DFT results

Formula, Space group, Case, Theory, Specific surface energy [J m⁻²]
Ba2SrSi6, P-3m1, "(11-20) surface, 4.0 Å film", PET-OMat-S (machine-learned potential), 0.60
Ti2NCl, P-3m1, "(10-10) surface, 7.9 Å film", DFT-PBEsol, 0.89